crystal, space group, system, functional, remark, result
SnO2 in non-crystalline form, -, "reaction Sn-O + HBr → Sn-Br + H-O of one molecule with one Sn-O bond, at one 2.23 Å bond picked for a low transition state, with the attacked Sn bonded to 6 O, and the leaving O to 3 Sn at angles of 99° and 147° to the bond, in the product", r2SCAN+rVV10, a learned potential made the glass; other bonds change too; the molecule splits at another bond first, d(Sn–O) between the attacked and leaving atoms 2.74 Å; internuclear distance r between the attacked tin and the bromine of the attacking molecule 2.69 Å; internuclear distance r from the transferred H to the Br of the attacking molecule 3.31 Å; distance between the leaving O and the transferred H 0.99 Å
"trisilylamine adsorbed on Si(100)-(2×1), with one F on each dimer atom", -, "coverage 0.85 per nm², intact", RPBE-D3//r2SCAN+rVV10, "not checked against measurements; at best metastable, as a reacted form is lower in r2SCAN+rVV10", binding energy to the surface (negative if bound) -0.36 eV
metal-ferroelectric-metal stack of (001)-oriented P4mm BaTiO3 and Cr(001) electrodes at zero bias, -, "16 cation planes thick, ending in TiO2 below and BaO above, bcc Cr strained to fit the film, abrupt single-domain model, polarized away from the top interface, at the interface that the polarization points away from", r2SCAN+rVV10, not checked against measurements, 2D density of O(film)···Cr(electrode) close contacts 6.4 per nm²; minimum distance between O in the film and Cr in the electrode 1.75 Å; average O(film)–Cr(electrode) contact distance 1.75 Å; 2D density of Ba(film)···Cr(electrode) close contacts 31.8 per nm²; minimum distance between Ba in the film and Cr in the electrode 2.76 Å; average Ba(film)–Cr(electrode) contact distance 3.49 Å
low-density a-InGaZnO4 (ρ = 4.75 g/cm³), -, "In atom (with a share of the trapped electrons; neighbours O at 2.16, 2.23, 2.25, 2.41 and 2.43 Å; nearest metal Zn at 2.91 Å; 1.75 Å from the defect) at an O vacancy holding one H (charge -1; as H on metal; the missing O was bonded to 3 In; nearest metals In at 1.7 Å, In at 1.7 Å, In at 2.2 Å, Zn at 3.1 Å and Zn at 3.3 Å)", r2SCAN ΔSCF, "not checked against measurements; a learned potential made the glass; it may ionize in a larger cell; metals trap two of the electrons, and in HSE06 such forms are almost never as stable as charge +1; without the cell's charged background, about 0.2 eV higher per unit of positive charge", ΔBE(In 3d) relative to the In mean in the defect-free film -0.49 eV
amorphous oxide of In and Ga in the atomic ratio 1:1, -, "O atom (bonded to 1 In and 2 Ga; 3.68 Å from the defect) at an O vacancy (charge 0; the missing O was bonded to 3 In and 1 Ga; nearest metals Ga at 1.6 Å, In at 2.1 Å, In at 2.3 Å, In at 2.6 Å and In at 3.2 Å)", LAK on r2SCAN geometries, such values missed their lab check; a learned potential made the glass, ¹⁷O C_Q 5.31 MHz
amorphous oxide of In and Zn in the atomic ratio 1:2, -, "O atom (bonded to 1 In and 3 Zn; 3.28 Å from the defect) at an O vacancy (charge +2; the missing O was bonded to 3 Zn; nearest metals Zn at 2.1 Å, Zn at 2.2 Å, Zn at 2.8 Å, Zn at 2.8 Å and Zn at 3.2 Å)", HSE06 on r2SCAN geometries, such values missed their lab check; a learned potential made the glass, ¹⁷O C_Q 1.62 MHz
S diffusion along the coincidence interface of Ir(111) with Ti-terminated TiN(111), -, "matched at 16:13 surface cells, rotated by 13.9°, TiN strained by 0.8% and 0.8%", DFT (r2SCAN), this method missed its lab check; an idealized interface, "activation energy for diffusion along [-101] (including any defect formation energy) 3.35 eV; activation energy for diffusion along [1-21] (including any defect formation energy) 3.35 eV; minimum activation energy over directions, referenced to bulk diffusion 0.64 eV; difference between grain-boundary and bulk activation energies plus segregation energy (lowest-barrier direction) -0.71 eV"
Ir(acac)(cod) + H2O2 → Ir(OOH)(cod) + Hacac (gas phase), -, "Hacac: acetylacetone (enol), acac: acetylacetonate, cod: 1,5-cyclooctadiene", r2SCAN-D4//ωB97X-D3(BJ), "the same calculation in ωB97M-V missed its lab check on transition metals' reaction enthalpies; a species has a lower, rearranged form; a species is a high-lying singlet, not what would really form", reaction enthalpy ΔH_r (298 K) 99.5 kJ/mol
hexagonal La2O3, -, "H-Y pair (H_{i}–Y_{La}), charge 0, spin 1/2, about Cs symmetry, nucleus: O with 4 La at 2.36 to 2.43 Å and 1 H at 2.46 Å, 2.46 Å from the atom with the most spin, mean of 2 alike", r2SCAN on HSE06 geometries, this charge is never the stable one; in a test radical the isotropic part was over 25% off the all-electron value, ¹⁷O isotropic hyperfine coupling constant -15.1 MHz; ¹⁷O dipolar hyperfine coupling T (A∥ = a_iso + 2T) -11.0 MHz
O vacancy near the interface of SiO2 on relaxed Si0.25Ge0.75(001), -, 0.0 Å into the amorphous SiO2 from interface 1, TASK, one site in one model; shallow levels aren't counted, stable charge state across the Si0.25Ge0.75 band gap 0.00 e
rhombohedral BaTiO3, -, Ru interstitial defect (Ru_{i}), DD-RSH-CAM, a lower state may be missing; this method missed its lab check on levels, emission FWHM at 300 K for hole capture in charge state +2 0.70 eV
GaP, -, "As atom occupying a Ga lattice site (As_{Ga}), charge -1, spin 1/2, about C3v symmetry", hybrid DFT (HSE06), -, total spin population on the As atoms 0.31 electrons; total spin population on the Ga atoms 0.13 electrons; total spin population on the P atoms 0.56 electrons
the reaction Cu(dmap)2* → Cu(dmap)* + dmap* on Al-terminated θ-CuAl2(001) precovered with 3.8 CH3 per nm², -, "1.83 nm² cell, dmap: 1-dimethylamino-2-propoxide", rev-vdW-DF2, "this method missed its lab check on clean surfaces' barriers; the saddle has no imaginary mode on a rigid slab; the surface itself rearranges; the layer rearranges into a higher form than its reference, and a lower one may exist; the search may have missed a lower arrangement of the layer; the clean surface was searched harder than the layer; the clean surface's value is doubtful", "change in transition-state energy from the clean surface, with both energies relative to the gas 0.12 eV"
"bare cubic TaN(100), distorted", -, "reaction H2 → H* + H* (dissociative adsorption), 1.54 nm² cell", transition-state theory on rev-vdW-DF2//r2SCAN+rVV10, r2SCAN+rVV10 missed its lab check on barriers; its electronic state is in doubt; other bonds change too; the ideal slab's distortion is peculiar to this cell, log10 of the reaction rate per free site in s⁻¹ from the gas at 1 Torr and 100 °C -0.1; log10 of the reaction rate per free site in s⁻¹ from the gas at 1 Torr and 200 °C 0.7; log10 of the reaction rate per free site in s⁻¹ from the gas at 1 Torr and 300 °C 1.2; log10 of the reaction rate per free site in s⁻¹ from the gas at 1 Torr and 400 °C 1.6
"fluorinated α-Al2O3(0001), θ(F) = 10.2 nm⁻²", -, "ligand transfer F* + GeCl4 → Cl* + GeFCl3, which hands Cl to a top Al atom (originally bonded to 2 O and 2 F), 1.37 nm² cell", transition-state theory on r2SCAN+rVV10, this method missed its lab check on barriers; the products lie above the transition state; the starting site has a lower form, "log10 of the reaction rate per free site (s⁻¹) from the gas at 1 Torr and 150 °C 0.4; log10 of the reaction rate per free site (s⁻¹) from the gas at 1 Torr and 250 °C 0.5; log10 of the reaction rate per free site (s⁻¹) from the gas at 1 Torr and 350 °C 0.5; log10 of the surface reaction rate constant in s⁻¹ at 150 °C, from the adsorbed state 7.1; log10 of the surface reaction rate constant in s⁻¹ at 250 °C, from the adsorbed state 8.0; log10 of the surface reaction rate constant in s⁻¹ at 350 °C, from the adsorbed state 8.7"
AlN, -, "Zr-O pair (Zr_{Al}–O_{N}), charge +1, spin 1/2, about Cs symmetry, nucleus: Zr with 4 N at 2.04 to 2.69 Å and 1 O at 2.20 Å, part of the defect and with the most spin", hybrid DFT (HSE06), -, Voronoi spin population of the atom 0.647 electrons; s contribution to the site's PAW-sphere spin magnetisation 0.044 electrons; PAW-sphere p spin population of the atom -0.002 electrons; d-orbital spin population in the atom's PAW sphere 0.456 electrons; f component of the site's PAW-sphere spin magnetisation 0.001 electrons
α-cristobalite SiO2(101) with a single-silanol surface concentration of 4.9 × 10¹⁴ cm⁻², -, "reaction O-Zr(C5H5)(OH)2* + H2O → O-Zr(OH)3* + CpH (co-reactant's ligand exchange; following O-H* + ZrCp(NMe2)3 → O-Zr(C5H5)(NMe2)2* + HNMe2 and then O-Zr(C5H5)(NMe2)2* + H2O → O-Zr(C5H5)(NMe2)(OH)* + HNMe2 and then O-Zr(C5H5)(NMe2)(OH)* + H2O → O-Zr(C5H5)(OH)2* + HNMe2; the grafted Zr is bonded to one O of the surface), 1.63 nm² cell", transition-state theory on r2SCAN+rVV10, this method missed its lab check on barriers; a higher saddle may lie on the way; a lower path may exist, log10 of the reaction rate per free site (s⁻¹) from the gas phase at 1 Torr and 100 °C -0.6; log10 of the reaction rate per free site (s⁻¹) from the gas phase at 1 Torr and 200 °C 0.0; log10 of the reaction rate per free site (s⁻¹) from the gas phase at 1 Torr and 300 °C 0.4; log10 of the reaction rate per free site (s⁻¹) from the gas phase at 1 Torr and 400 °C 0.6; base-10 logarithm of the forward reaction rate constant (s⁻¹) from the adsorbed complex at 100 °C 0.2; base-10 logarithm of the forward reaction rate constant (s⁻¹) from the adsorbed complex at 200 °C 2.9
one H atom on free-standing graphene with a single C vacancy whose 3 rim atoms are replaced by N, -, -, r2SCAN+rVV10, barely checked against measurements, "E(host) + E(free atom) − E(host + atom) at the lowest-energy site 4.83 eV; deepest-site energy referenced to half the gas-phase H2 energy, negative if favorable -2.50 eV; change in adsorption energy from the pristine sheet to the deepest site, negative if more strongly bound -3.98 eV"
shorted FeCAP made of (001)-oriented Pca21 HfO2 and Ru(0001) electrodes, -, "8 cation planes thick, hcp Ru strained to fit the film, abrupt single-domain model, polarization counted from cubic fluorite, polarized from bottom to top, with one O moved from the film's outermost layer into the electrode at the top interface, one per 79 Å², neutral cell, planes counted from the interface that the polarization points away from", r2SCAN+rVV10, not checked against measurements; the electrode is strained by up to 6.4%, out-of-plane component of the cation–anion relative polar displacement for cation layer 2 0.28 Å; out-of-plane component of the cation–anion relative polar displacement for cation layer 3 0.29 Å; out-of-plane component of the cation–anion relative polar displacement for cation layer 4 0.29 Å; out-of-plane component of the cation–anion relative polar displacement for cation layer 5 0.30 Å; out-of-plane component of the cation–anion relative polar displacement for cation layer 6 0.30 Å; out-of-plane component of the cation–anion relative polar displacement for cation layer 7 0.32 Å
adsorbate-free ZrN(100), -, "ordered monolayer of the carboxylic acid C19H38O2 (R-COOH → RCOO* + ½ H2, R = octadecyl), 3.82 molecules per nm², 2 per cell", optB88-vdW on rev-vdW-DF2 geometries, not checked against measurements, reaction energy per molecule relative to the uncoated surface and gas-phase molecules (negative = favorable) -5.19 eV
non-crystalline In–Ga–Zn oxide with [In]:[Ga]:[Zn] = 2:1:1, -, "Zn atom (bonded to 6 O; 3.62 Å from the defect) at an O vacancy holding one H (charge -1; as H on metal; the missing O was bonded to 1 In and 2 Ga; nearest metals Ga at 1.9 Å, Ga at 2.0 Å, In at 2.3 Å, In at 3.0 Å and Zn at 3.5 Å)", DFT (r2SCAN), "not checked against measurements; a learned potential made the glass; it may ionize in a larger cell; metals trap two of the electrons, and in HSE06 such forms are almost never as stable as charge +1; without the cell's charged background, about 0.2 eV higher per unit of positive charge; with the core hole its sign may differ", "Zn 1s binding energy shift without final-state effects, relative to the Zn average in the defect-free film -0.45 eV; ΔE_B(Zn 1s, initial state) with respect to the same site in the defect-free cell -0.07 eV"
"germanium Ge-Ge bond oxidation (aqueous, oxidizer H2SO5, cluster model Ge(GeH3)(OH)2-GeH3)", -, "3 further explicit waters, etchant at 1 mol/L, its parts already together, multistep oxidation", ωB97M-V/SMD//B3LYP-D4, "this method missed its lab check; no saddle was found, so a constrained structure stands in for it", "TS1 electronic energy relative to infinitely separated reactants (Ge-O bond forming, H transferring) 0.0 kJ/mol"
wurtzite ZnO, P63mc, "Cu on Zn's site next to Mg on Zn's site, charge 0, spin 1/2, about C1 symmetry, nucleus: O with 3 Zn at 1.96 to 1.97 Å and 1 Cu at 1.99 Å, 1.99 Å from the atom with the most spin", DD-PBE0 on HSE06 geometries, -, ¹⁷O isotropic hyperfine coupling constant -6.41 MHz; ¹⁷O dipolar hyperfine coupling T (A∥ = a_iso + 2T) -5.76 MHz; nuclear quadrupole coupling constant of ¹⁷O -0.80 MHz; Voronoi spin population of the atom 0.029 electrons
the reaction SiF3CH3* → SiF2CH3* + F* on Ni/Si-terminated NiSi(010) (axes b < a < c), -, -, harmonic transition-state theory on RPBE//rev-vdW-DF2, "the reactant is unbound in this method, so this means little", log10 k_f(200 °C) in s⁻¹ 0.0; log10 k_f(300 °C) in s⁻¹ 2.0; log10 k_f(400 °C) in s⁻¹ 3.5